Simulation summary

compound	system	method	remark	result
CN adsorbed on Co(0001)	0.85 nm² cell	r²SCAN+rVV10//rev-vdW-DF2	not checked against measurements; the surface itself rearranges; its magnetic state may differ from rev-vdW-DF2's	coverage-dependent average formation energy per adsorbate, θ = 5.9 nm⁻², relative to CH4, NH3 and H2 in the gas phase 2.29 eV; coverage-dependent average formation energy per adsorbate, θ = 7.1 nm⁻², relative to CH4, NH3 and H2 in the gas phase 2.45 eV
adlayer of CH3O on the Al termination of RuAl(100)	1.07 nm² cell	RPBE//rev-vdW-DF2	not checked against measurements; the surface itself rearranges; at best metastable in rev-vdW-DF2; a forced packing, past saturation; may be far too high, as forms that rebuild the surface were set aside	coverage-dependent average formation energy per adsorbate, θ = 14.0 nm⁻², relative to CH4, H2O and H2 in the gas phase 1.95 eV; coverage-dependent average formation energy per adsorbate, θ = 14.9 nm⁻², relative to CH4, H2O and H2 in the gas phase 2.24 eV
an adlayer of Cp on Si-terminated CoSi2(111)	1.12 nm² cell	optB88-vdW//rev-vdW-DF2	not checked against measurements; the surface itself rearranges; the thin slab's top layer has slid	mean formation energy per adsorbate at 3.6 per nm², against CH4(g) and H2(g) 5.52 eV; mean formation energy per adsorbate at 5.4 per nm², against CH4(g) and H2(g) 5.95 eV
CN adsorbed on Ru(0001)	1.02 nm² cell	r²SCAN+rVV10//rev-vdW-DF2	-	coverage-dependent average formation energy per adsorbate, θ = 8.8 nm⁻², relative to CH4, NH3 and H2 in the gas phase 2.50 eV; coverage-dependent average formation energy per adsorbate, θ = 9.8 nm⁻², relative to CH4, NH3 and H2 in the gas phase 2.69 eV; coverage-dependent average formation energy per adsorbate, θ = 13.8 nm⁻², relative to CH4, NH3 and H2 in the gas phase 3.48 eV
adlayer of acac on Mo(321)	1.11 nm² cell, acac: acetylacetonate	RPBE//rev-vdW-DF2	not checked against measurements	coverage-dependent average formation energy per adsorbate, θ = 0.9 nm⁻², relative to CH4, H2O and H2 in the gas phase 4.38 eV; coverage-dependent average formation energy per adsorbate, θ = 1.8 nm⁻², relative to CH4, H2O and H2 in the gas phase 4.08 eV; coverage-dependent average formation energy per adsorbate, θ = 2.7 nm⁻², relative to CH4, H2O and H2 in the gas phase 4.61 eV; coverage-dependent average formation energy per adsorbate, θ = 3.6 nm⁻², relative to CH4, H2O and H2 in the gas phase 5.25 eV
C2H5 adsorbed on Pt(111)	1.29 nm² cell	rev-vdW-DF2	-	mean formation energy per adsorbate at 0.8 per nm², against CH4(g) and H2(g) 0.69 eV; mean formation energy per adsorbate at 3.1 per nm², against CH4(g) and H2(g) 0.72 eV; mean formation energy per adsorbate at 3.9 per nm², against CH4(g) and H2(g) 0.74 eV; mean formation energy per adsorbate at 4.7 per nm², against CH4(g) and H2(g) 0.76 eV; mean formation energy per adsorbate at 5.4 per nm², against CH4(g) and H2(g) 0.81 eV; mean formation energy per adsorbate at 6.2 per nm², against CH4(g) and H2(g) 0.95 eV
(112) facet of tetragonal WSi2, Si-terminated, with adsorbed SiH3	1.24 nm² cell	rev-vdW-DF2	not checked against measurements	mean formation energy per adsorbate at 7.2 per nm², against SiH4(g) and H2(g) -0.47 eV; mean formation energy per adsorbate at 9.6 per nm², against SiH4(g) and H2(g) -0.20 eV
CH3O(ads) layer on NiSi(010) (Ni/Si-term., b < a < c)	1.16 nm² cell	optB88-vdW//rev-vdW-DF2	not checked against measurements	coverage-dependent average formation energy per adsorbate, θ = 0.9 nm⁻², relative to CH4, H2O and H2 in the gas phase -0.28 eV; coverage-dependent average formation energy per adsorbate, θ = 1.7 nm⁻², relative to CH4, H2O and H2 in the gas phase -0.29 eV; coverage-dependent average formation energy per adsorbate, θ = 3.5 nm⁻², relative to CH4, H2O and H2 in the gas phase -0.29 eV; coverage-dependent average formation energy per adsorbate, θ = 5.2 nm⁻², relative to CH4, H2O and H2 in the gas phase -0.29 eV; coverage-dependent average formation energy per adsorbate, θ = 6.9 nm⁻², relative to CH4, H2O and H2 in the gas phase -0.25 eV
an adlayer of atomic C on Rh(111)	1.01 nm² cell	optB88-vdW//rev-vdW-DF2	a forced packing, past saturation	mean formation energy per adsorbate at 13.9 per nm², against CH4(g) and H2(g) 2.90 eV
layer of O adatoms on the (211) surface of Ir	1.09 nm² cell	r²SCAN+rVV10//rev-vdW-DF2	-	adlayer formation energy per adsorbate at 14.6/nm², with gas-phase O2 as the reference state -1.58 eV; adlayer formation energy per adsorbate at 16.4/nm², with gas-phase O2 as the reference state -1.49 eV
an adlayer of OH on Si-terminated NiSi2(111)	1.15 nm² cell	optB88-vdW//rev-vdW-DF2	not checked against measurements; the surface itself rearranges; may be far too high, as forms that rebuild the surface were set aside	mean formation energy per adsorbate at 13.0 per nm², against H2O(g) and H2(g) -1.08 eV; mean formation energy per adsorbate at 15.6 per nm², against H2O(g) and H2(g) -0.99 eV
overlayer of NH2 species on the ScSi(010) slab terminated by both Sc and Si atoms (bulk axes c < a < b)	1.16 nm² cell	r²SCAN+rVV10//rev-vdW-DF2	not checked against measurements	mean formation energy per adsorbate at 0.9 per nm², against NH3(g) and H2(g) -1.45 eV; mean formation energy per adsorbate at 3.4 per nm², against NH3(g) and H2(g) -1.45 eV; mean formation energy per adsorbate at 5.2 per nm², against NH3(g) and H2(g) -1.27 eV; mean formation energy per adsorbate at 6.9 per nm², against NH3(g) and H2(g) -1.17 eV
O adlayer on the Si-terminated Mo3Si(110) surface	1.35 nm² cell	RPBE//rev-vdW-DF2	not checked against measurements; the surface itself rearranges; lies above a mixture of thinner and denser layers in rev-vdW-DF2	adlayer formation energy per adsorbate at 17.7/nm², with gas-phase O2 as the reference state -2.43 eV
Cl adlayer on the Al-terminated Al3Ti(110) surface	1.4 nm² cell	r²SCAN+rVV10//rev-vdW-DF2	not checked against measurements; the surface itself rearranges; at best metastable in rev-vdW-DF2; lies above a mixture of thinner and denser layers in rev-vdW-DF2	adlayer formation energy per adsorbate at 7.1/nm², with gas-phase Cl2 as the reference state -2.36 eV
an adlayer of atomic Pt on Si-terminated PtSi(011) (axes b < a < c)	1.58 nm² cell	rev-vdW-DF2	not checked against measurements	E_f per adsorbate at 0.6 nm⁻² (average, referenced to bulk Pt) 0.51 eV
SiH adsorbed on Cu(111)	0.9 nm² cell	rev-vdW-DF2	-	mean formation energy per adsorbate at 1.1 per nm², against SiH4(g) and H2(g) -0.07 eV; mean formation energy per adsorbate at 4.4 per nm², against SiH4(g) and H2(g) -0.48 eV; mean formation energy per adsorbate at 6.7 per nm², against SiH4(g) and H2(g) -0.50 eV; mean formation energy per adsorbate at 8.9 per nm², against SiH4(g) and H2(g) -0.44 eV; mean formation energy per adsorbate at 11.1 per nm², against SiH4(g) and H2(g) -0.37 eV; mean formation energy per adsorbate at 13.3 per nm², against SiH4(g) and H2(g) -0.23 eV